First-principles data

| compound | space group | case | theory | remark | result |
|---|---|---|---|---|---|
| bare hex-La2O3(0001) | - | etch step *OH + *OH → *O + H2O(g) (H2O forming from OH and a neighbouring OH; once the site has reacted with 2 HBr), 1.20 nm² cell | RPBE//r2SCAN+rVV10 | not checked against measurements; the initial surface may have a lower form; the product is barely a minimum | reverse barrier from the adsorbed products 0.02 eV |
| reaction AlH(Me-amd)* → Al(Me-amd)* + H* on Al-terminated Ni2Al3(10-11) | - | Me-amd: N,N'-dimethylacetamidinate | harmonic transition-state theory on RPBE//rev-vdW-DF2 | - | log₁₀ of the forward rate constant kf (s⁻¹) at 200 °C 0.2; log₁₀ of the forward rate constant kf (s⁻¹) at 300 °C 2.4; log₁₀ of the forward rate constant kf (s⁻¹) at 400 °C 4.0; log10 of the reverse reaction rate per site in s⁻¹ at unit coverages and 300 °C 5.2 |
| polar orthorhombic Hf0.75Zr0.25O2 (space group 29) with cation-site La at 6.25% and compensating O vacancies on 1.56% of the O sublattice | - | stress-free, one quasi-random Hf23Zr7La2O63 cell, lowest unconstrained path found for polarization reversal in 32 formula units | HSE06 on r2SCAN+rVV10 geometries | - | calculated band-gap energy (at the transition state) 5.2 eV |
| monoclinic Ga2O3 | - | Hf on the Ga site next to Zn on the Ga site (HfGa–ZnGa), charge +1, spin 1/2, on the Ga site with 4 O at a mean 1.84 Å and the Ga site with 6 O at a mean 2.00 Å, about C1 symmetry, nucleus: Ga with 4 O at 1.81 to 1.90 Å, 1.9 Å from the atom with the most spin | HSE06 | the isotropic part lacks core polarization | ⁶⁹Ga isotropic hyperfine coupling -63.3 MHz; Ga-69 dipolar hyperfine constant A_dip (A∥ = A_iso + 2A_dip) -0.92 MHz |
| a 4-atom Re cluster on monolayer MoS2 | - | lowest form found, unreacted with the surface | rev-vdW-DF2 | the same calculation in r2SCAN+rVV10 missed its lab check; the intact adatom is only metastable; rests on an intact structure that is metastable against reacting with the surface | Eb/n relative to isolated adatoms (positive = attractive) 2.84 eV; energy required to detach a single atom from the cluster onto the bare surface as an isolated adatom 4.39 eV |
| Nb at the Σ11 (113)[1-10] symmetric tilt grain boundary in fcc Cu | - | one solute atom per 0.85 nm² | r²SCAN | this method missed its lab check | energy change on moving the solute from a substitutional site in bulk Cu to the most stable segregation site -0.31 eV |
| gaseous ScCl3(OH2) | - | name: aquatrichloroscandium | binary-encounter-Bethe (BEB) theory on G0W0 levels//ωB97X-D3(BJ) | not checked against measurements | total cross section for ionization by electron impact at 12 eV 0.184 Å²; total cross section for ionization by electron impact at 15 eV 2.75 Å²; total cross section for ionization by electron impact at 20 eV 6.68 Å²; total cross section for ionization by electron impact at 30 eV 11.8 Å²; total cross section for ionization by electron impact at 50 eV 15.7 Å²; total cross section for ionization by electron impact at 70 eV 16.4 Å² |
| diamond cubic Si | Fd-3m | S on Si's site next to interstitial N, charge 0, Cs symmetry, atom: the defect's N, with 3 Si as neighbours | r²SCAN | a nearby empty level may soften the modes too much; may depend on the cell's size and k-points | largest principal self-force constant with all other atoms frozen 46.6 eV/Å²; on-site force constant along the intermediate principal axis (all other atoms fixed) 16.9 eV/Å²; on-site IFC (softest axis, other atoms fixed) 3.26 eV/Å² |